Computed values

- WSeTe, two-dimensional structure: PBE (remark: doubtful) conduction band minimum below the vacuum level 3.2 eV
- GaTe, two-dimensional structure: PBE+D3 conduction band minimum below the vacuum level 3.8 eV
- HgGeSe2, two-dimensional structure: LDA (remark: doubtful) conduction band minimum below the vacuum level 5.6 eV
- NiClBr, two-dimensional structure: PBE (remark: doubtful) conduction band minimum below the vacuum level 4.9 eV
- GeSnS2Se2, two-dimensional structure: PBE+D3(BJ) conduction band minimum below the vacuum level 5.5 eV
- HfNI, sheet: HSE06@PBE conduction band minimum below the vacuum level 3.6 eV
- In3GaSe3S, two-dimensional structure, biaxial strain ε_∥ = +2.4%: vdW-DF2 (remark: doubtful) conduction band minimum below the vacuum level 4.9 eV
- SnSb2Te4, two-dimensional structure: r2SCAN conduction band minimum below the vacuum level 4.2 eV